Computed values

When tin-site germanium (site 2 of 2) in Ag-Ni-Sn compound Ag5NiSn2 (space group Pmm2) (doped with 12.5% germanium) is calculated with DFT (LDA), the cell parameter a is 4.577 Å, the cell parameter along the b axis is 5.657 Å, the c is 5.109 Å, the ⟨d⟩ from the doped site to its 12 NNs is 2.808 Å and the relative variation of the volume per atom is -0.507 %.
We ran DFT (PBEsol) on the (010) surface of Hf2CN (space group Pmmn) (6.9 Å film) (remark: doubtful: it includes the strain energy of another functional's geometry) and found that its specific surface energy is 1.89 J/m².
When a (010) slab of thenardite (anhydrous sodium sulfate) (space group Fddd) (9.5 Å thick layer) is calculated with MACE-MPA-0 (machine-learned potential), the specific surface energy is 0.46 J/m².
We ran DFT (PBE) on As2 Ga2 In2 P1 Sb1 (space group C2) and found that its volume is 27.2 Å³ per atom.